[r2SCAN+rVV10] Fe substituting for Hf at the 180° domain wall on (010) in ferroelectric orthorhombic (Pca2_1) Hf₀.₅Zr₀.₅O₂, X2^- mode changes sign across the DW, polar layers unshifted (locally Pbca), [001] layered cation ordering, q = -1, site (0, 0, 0) in the nonpolar reference cell, 1 defect/53 Å² of DW, DW motion by O shifts across the cation plane (remark: not checked against measurements; uncorrected for its images' field, which can attract the wall): migration barrier for the domain-wall step through the defect, easier direction = 0.762 eV, ΔE‡ of the domain-wall step through the defect, harder direction = 0.799 eV, overall DW propagation barrier across the defect site (easier direction) = 0.807 eV, Ea for domain-wall motion past the defect (overall, hard direction) = 0.810 eV
[PBEsol on r2SCAN+rVV10 geometries] Ba in place of Al at the 180° domain wall on (11-20) in wurtzite AlN, the armchair inversion boundary, charge -1, one defect per 107 Å² of wall, wall moving held flat (remark: not checked against measurements; uncorrected for its images' field, which can attract the wall): migration barrier for the domain-wall step through the defect, easier direction = 1.929 eV, ΔE‡ of the domain-wall step through the defect, harder direction = 1.929 eV, overall DW propagation barrier across the defect site (easier direction) = 2.278 eV, Ea for domain-wall motion past the defect (overall, hard direction) = 2.279 eV
[PBEsol on r2SCAN+rVV10 geometries] Mg in place of Hf at the 180° domain wall on (100) in polar orthorhombic (Pca21) HfO2, with the tetragonal pattern kept and the polar layers in register, charge -2, defect at (0, 0, 0) of the non-polar parent's cell, one defect per 51 Å² of wall, wall moving with oxygen staying in its cation tetrahedron (remark: not checked against measurements; the fixed cell favours places midway through a step; depends on the cell's width; uncorrected for its images' field, which can attract the wall): migration barrier for the domain-wall step through the defect, easier direction = 0.298 eV, ΔE‡ of the domain-wall step through the defect, harder direction = 0.302 eV, overall DW propagation barrier across the defect site (easier direction) = 0.347 eV, Ea for domain-wall motion past the defect (overall, hard direction) = 0.350 eV